First-principles data

## dimerized Si0.5Ge0.5(100)-2×1 with one H adsorbed at each end of every dimer, reaction Si-H* + GaMe3 → Si-GaMe2* + CH4 (ligand exchange on a hydrogen-ended surface), 1.22 nm² cell
transition-state theory on ωB97M-V//r2SCAN+rVV10 results
remark: not checked against measurements; one random arrangement of the alloy
log10 of the rate of crossing the barrier in s⁻¹ (from the gas at 1 Torr, per free site, 100 °C): -12.4
log10 of the rate of crossing the barrier in s⁻¹ (from the gas at 1 Torr, per free site, 200 °C): -9.8
log10 of the rate of crossing the barrier in s⁻¹ (from the gas at 1 Torr, per free site, 300 °C): -8.0
log10 of the rate of crossing the barrier in s⁻¹ (from the gas at 1 Torr, per free site, 400 °C): -6.8
log10 of the rate constant of crossing the barrier in s⁻¹ (from the adsorbed state, 100 °C): -6.4
log10 of the rate constant of crossing the barrier in s⁻¹ (from the adsorbed state, 200 °C): -2.5